Calculated properties

## RhIrZn₄Ge₂ (space group P6̄m2)
r²SCAN results
ωp: 5.60 eV
square root of the mean-square Fermi velocity: 10.2 ×10⁵ m/s
product of electrical resistivity ρ and carrier mean free path λ: 16.5 ×10⁻¹⁶ Ω m²
minimum plasma energy ħω_p: 2.35 eV
plasma frequency along the direction where it is highest: 6.65 eV
ρλ product along the best axis: 11.8 ×10⁻¹⁶ Ω m²